Calculated properties

We ran r2SCAN+rVV10 on the reaction P-O + H2 → P-H + H-O of one molecule with one P-O bond in borophosphosilicate glass with a 3:2:14 molar ratio of boron to phosphorus to silicon (model composition Si28B6P4O75) (at one 1.58 Å bond picked for a low transition state, with the attacked P bonded to 4 O, and the leaving O to 1 P and 1 Si at an angle of 122° to the bond, in the product) (remark: the glass is a bond-switching model) and found that its q_Bader(attacked P) is 3.49 e, its net Bader charge on the departing O is -1.52 e, its Bader charge q of the attacking H from the incoming molecule is -0.49 e and its q_Bader(transferred H) is 0.70 e.